Relaxed structures from a DFT study of these cases:
- a 2-atom Au cluster on θ-TaN(0001), with a full layer of NH in the places of the next N
- a single Au adatom on θ-TaN(0001), with a full layer of NH in the places of the next N
- a 3-atom Au cluster on θ-TaN(0001), with a full layer of NH in the places of the next N
- a 4-atom Au cluster on θ-TaN(0001), with a full layer of NH in the places of the next N
- a 5-atom Au cluster on θ-TaN(0001), with a full layer of NH in the places of the next N
- a 6-atom Au cluster on θ-TaN(0001), with a full layer of NH in the places of the next N

They can include metastable forms and reference structures, such as a clean host or a free molecule. Learned potentials proposed many of the starting structures, and made any amorphous part.

A slab (AuH12N48Ta48), relaxed in PBEsol with the first 36 atoms held:
109
Lattice="10.1499 0 0 -5.0749 8.79 0 0 0 29.4" pbc="T T F"
Ta 0 0 2
Ta 5.075 0 2
Ta 2.537 1.465 2
Ta 7.612 1.465 2
Ta 0 2.93 2
Ta 5.075 2.93 2
Ta -2.538 4.395 2
Ta 2.537 4.395 2
Ta 0 5.86 2
Ta 5.075 5.86 2
Ta -2.538 7.325 2
Ta 2.537 7.325 2
N 3.383 0 3.44
N 8.458 0 3.44
N 0.846 1.465 3.44
N 5.921 1.465 3.44
N -1.692 2.93 3.44
N 3.383 2.93 3.44
N 0.846 4.395 3.44
N 5.921 4.395 3.44
N -1.692 5.86 3.44
N 3.383 5.86 3.44
N -4.229 7.325 3.44
N 0.846 7.325 3.44
Ta 0 0 4.88
Ta 5.075 0 4.88
Ta 2.537 1.465 4.88
Ta 7.612 1.465 4.88
Ta 0 2.93 4.88
Ta 5.075 2.93 4.88
Ta -2.538 4.395 4.88
Ta 2.537 4.395 4.88
Ta 0 5.86 4.88
Ta 5.075 5.86 4.88
Ta -2.538 7.325 4.88
Ta 2.537 7.325 4.88
N 3.383 -0.001 6.309
N 8.459 0.002 6.308
N 0.846 1.465 6.309
N 5.921 1.465 6.309
N -1.692 2.931 6.309
N 3.384 2.928 6.308
N 0.845 4.394 6.306
N 5.92 4.395 6.309
N -1.694 5.86 6.308
N 3.384 5.86 6.306
N -4.23 7.326 6.309
N 0.845 7.326 6.306
Ta 0.001 0.001 7.76
Ta 5.074 0.001 7.758
Ta 2.538 1.464 7.76
Ta 7.613 1.466 7.76
Ta -0.001 2.929 7.758
Ta 5.076 2.929 7.76
Ta 2.538 4.394 7.751
Ta 7.611 4.395 7.76
Ta -0.002 5.86 7.751
Ta 5.075 5.86 7.758
Ta -2.539 7.325 7.76
Ta 2.538 7.327 7.751
N 0.846 4.396 9.145
N 3.381 5.86 9.145
N 0.846 7.324 9.145
N 8.459 0.002 9.153
N 0.846 1.47 9.16
N 5.921 1.46 9.16
N -1.688 2.933 9.16
N 3.384 2.928 9.153
N 5.916 4.397 9.16
N -1.694 5.86 9.153
N 5.916 7.323 9.16
N -1.688 8.787 9.16
Ta 0.001 0.006 10.617
Ta 2.542 1.461 10.617
Ta 7.617 1.469 10.617
Ta 0.004 2.938 10.625
Ta 5.076 2.924 10.617
Ta 2.539 4.391 10.6
Ta 7.606 4.397 10.617
Ta -0.004 5.86 10.6
Ta 5.065 5.86 10.625
Ta -2.544 7.323 10.617
Ta 2.539 7.329 10.6
Ta 0.005 8.782 10.625
N 8.459 0.001 11.836
N 0.852 1.466 11.844
N 5.927 1.464 11.844
N -1.694 2.936 11.844
N 3.384 2.929 11.836
N 0.857 4.415 11.821
N 5.916 4.39 11.844
N -1.693 5.86 11.836
N 3.361 5.86 11.822
N 0.857 7.306 11.821
N 5.916 7.33 11.844
N -1.695 8.784 11.844
H 5.924 1.436 12.864
H 0.849 1.494 12.864
H -1.668 2.947 12.864
H 3.334 3.015 12.854
H 5.894 4.406 12.864
H 0.975 4.62 12.857
H -1.592 5.86 12.854
H 3.123 5.86 12.857
H 0.975 7.1 12.857
H 5.894 7.314 12.864
H 3.333 8.704 12.854
H -1.669 8.773 12.864
Au 1.687 5.861 14.547

A slab (AuH12N48Ta48), relaxed in r2SCAN+rVV10 with the first 36 atoms held:
109
Lattice="10.1499 0 0 -5.0749 8.79 0 0 0 29.4" pbc="T T F"
Ta 0 0 2
Ta 5.075 0 2
Ta 2.537 1.465 2
Ta 7.612 1.465 2
Ta 0 2.93 2
Ta 5.075 2.93 2
Ta -2.538 4.395 2
Ta 2.537 4.395 2
Ta 0 5.86 2
Ta 5.075 5.86 2
Ta -2.538 7.325 2
Ta 2.537 7.325 2
N 3.383 0 3.44
N 8.458 0 3.44
N 0.846 1.465 3.44
N 5.921 1.465 3.44
N -1.692 2.93 3.44
N 3.383 2.93 3.44
N 0.846 4.395 3.44
N 5.921 4.395 3.44
N -1.692 5.86 3.44
N 3.383 5.86 3.44
N -4.229 7.325 3.44
N 0.846 7.325 3.44
Ta 0 0 4.88
Ta 5.075 0 4.88
Ta 2.537 1.465 4.88
Ta 7.612 1.465 4.88
Ta 0 2.93 4.88
Ta 5.075 2.93 4.88
Ta -2.538 4.395 4.88
Ta 2.537 4.395 4.88
Ta 0 5.86 4.88
Ta 5.075 5.86 4.88
Ta -2.538 7.325 4.88
Ta 2.537 7.325 4.88
N 3.382 0 6.315
N 8.459 0.002 6.315
N 0.846 1.464 6.315
N 5.921 1.466 6.315
N -1.693 2.93 6.315
N 3.384 2.928 6.315
N 0.845 4.394 6.312
N 5.921 4.394 6.315
N -1.694 5.86 6.315
N 3.384 5.86 6.312
N -4.229 7.326 6.315
N 0.845 7.326 6.312
Ta 0 0 7.771
Ta 5.074 0.001 7.77
Ta 2.537 1.464 7.771
Ta 7.612 1.466 7.771
Ta -0.001 2.929 7.77
Ta 5.075 2.929 7.771
Ta 2.538 4.394 7.763
Ta 7.611 4.395 7.771
Ta -0.001 5.86 7.763
Ta 5.076 5.86 7.77
Ta -2.538 7.325 7.771
Ta 2.538 7.326 7.763
N 8.459 0.001 9.169
N 0.843 1.473 9.178
N 5.918 1.457 9.178
N -1.683 2.931 9.178
N 3.384 2.929 9.169
N 0.842 4.389 9.162
N 5.915 4.402 9.178
N -1.693 5.86 9.169
N 3.39 5.86 9.162
N 0.842 7.331 9.162
N 5.915 7.318 9.178
N -1.683 8.788 9.178
Ta 10.134 0.004 10.641
Ta 2.548 1.476 10.641
Ta 7.623 1.453 10.641
Ta 5.059 2.926 10.641
Ta -2.533 4.41 10.641
Ta 2.544 4.383 10.626
Ta -0.014 5.86 10.625
Ta -2.533 7.31 10.641
Ta 2.544 7.337 10.626
Ta 0.002 2.934 10.652
Ta 5.07 5.86 10.652
Ta 0.002 8.786 10.652
N 0.862 4.423 11.843
N 3.351 5.86 11.844
N 0.862 7.297 11.844
N 8.459 0.001 11.86
N 0.859 1.453 11.867
N 5.934 1.477 11.867
N 3.384 2.929 11.86
N 8.441 2.936 11.867
N 5.924 4.377 11.867
N -1.693 5.86 11.86
N -4.226 7.343 11.867
N -1.709 8.784 11.867
H 0.866 1.46 12.88
H 5.941 1.47 12.88
H 8.443 2.944 12.88
H 3.338 3.008 12.87
H 5.915 4.375 12.88
H 0.962 4.598 12.869
H -1.601 5.86 12.869
H 3.149 5.86 12.869
H 0.962 7.122 12.869
H -4.235 7.345 12.88
H 3.338 8.712 12.87
H -1.706 8.775 12.88
Au 1.689 5.859 14.609

A slab (AuH12N48Ta48), relaxed in RPBE with the first 36 atoms held:
109
Lattice="10.1499 0 0 -5.0749 8.79 0 0 0 29.4" pbc="T T F"
Ta 0 0 2
Ta 5.075 0 2
Ta 2.537 1.465 2
Ta 7.612 1.465 2
Ta 0 2.93 2
Ta 5.075 2.93 2
Ta -2.538 4.395 2
Ta 2.537 4.395 2
Ta 0 5.86 2
Ta 5.075 5.86 2
Ta -2.538 7.325 2
Ta 2.537 7.325 2
N 3.383 0 3.44
N 8.458 0 3.44
N 0.846 1.465 3.44
N 5.921 1.465 3.44
N -1.692 2.93 3.44
N 3.383 2.93 3.44
N 0.846 4.395 3.44
N 5.921 4.395 3.44
N -1.692 5.86 3.44
N 3.383 5.86 3.44
N -4.229 7.325 3.44
N 0.846 7.325 3.44
Ta 0 0 4.88
Ta 5.075 0 4.88
Ta 2.537 1.465 4.88
Ta 7.612 1.465 4.88
Ta 0 2.93 4.88
Ta 5.075 2.93 4.88
Ta -2.538 4.395 4.88
Ta 2.537 4.395 4.88
Ta 0 5.86 4.88
Ta 5.075 5.86 4.88
Ta -2.538 7.325 4.88
Ta 2.537 7.325 4.88
N 3.383 -0.001 6.336
N 8.459 0.002 6.335
N 0.846 1.465 6.336
N 5.921 1.465 6.336
N -1.692 2.93 6.336
N 3.384 2.928 6.335
N 0.845 4.394 6.333
N 5.92 4.395 6.336
N -1.694 5.86 6.335
N 3.384 5.86 6.333
N -4.229 7.325 6.336
N 0.845 7.326 6.333
Ta 0 0 7.816
Ta 5.074 0.001 7.814
Ta 2.538 1.464 7.816
Ta 7.612 1.466 7.816
Ta 0 2.929 7.814
Ta 5.075 2.929 7.816
Ta -2.538 4.395 7.816
Ta 2.538 4.394 7.809
Ta -0.001 5.86 7.809
Ta 5.075 5.86 7.814
Ta -2.538 7.325 7.816
Ta 2.538 7.326 7.809
N 8.459 0.001 9.237
N 0.846 1.468 9.243
N 5.921 1.461 9.243
N -1.689 2.932 9.243
N 3.384 2.929 9.237
N 0.847 4.396 9.232
N 5.917 4.396 9.243
N -1.693 5.86 9.237
N 3.381 5.86 9.232
N 0.847 7.323 9.232
N 5.917 7.323 9.243
N -1.689 8.788 9.243
Ta 0.001 0.005 10.73
Ta 2.541 1.461 10.729
Ta 7.616 1.468 10.73
Ta 0.003 2.935 10.735
Ta 5.076 2.925 10.73
Ta 2.54 4.39 10.715
Ta 7.607 4.396 10.73
Ta -0.005 5.86 10.714
Ta 5.069 5.86 10.735
Ta -2.543 7.324 10.73
Ta 2.54 7.329 10.715
Ta 0.003 8.785 10.736
N 8.46 0.003 11.975
N 0.851 1.465 11.983
N 5.926 1.464 11.983
N -1.694 2.935 11.983
N 3.385 2.927 11.975
N 0.854 4.41 11.962
N 5.917 4.39 11.983
N -1.695 5.86 11.975
N 3.366 5.86 11.963
N -4.233 7.33 11.983
N 0.854 7.309 11.963
N -1.694 8.784 11.983
H 5.923 1.443 13.001
H 0.849 1.487 13.001
H -1.674 2.943 13.001
H 3.35 2.987 12.991
H 5.9 4.403 13.001
H 0.942 4.564 12.99
H -1.624 5.86 12.991
H 3.188 5.859 12.99
H 0.941 7.154 12.99
H 5.901 7.317 13.001
H 3.35 8.732 12.991
H -1.674 8.776 13.001
Au 1.68 5.852 14.917
